Within LAK on r2SCAN geometries, a-InGaZnO₄ (defect-free) (remark: such values missed their lab check; a learned potential made the glass) is found to have a mean size of the quadrupole coupling C_Q of ⁶⁷Zn (highest of 8 quenched samples) of 24.5 MHz, a scatter (1σ) of the mean size of the quadrupole coupling C_Q of ⁶⁷Zn (over 8 quenched samples) of 1.5 MHz, a mean size of the quadrupole coupling C_Q of ⁷¹Ga (mean over 8 quenched samples) of 16.2 MHz, a mean size of the quadrupole coupling C_Q of ⁷¹Ga (lowest of 8 quenched samples) of 14.4 MHz, a mean size of the quadrupole coupling C_Q of ⁷¹Ga (highest of 8 quenched samples) of 18.0 MHz and a scatter (1σ) of the mean size of the quadrupole coupling C_Q of ⁷¹Ga (over 8 quenched samples) of 1.1 MHz.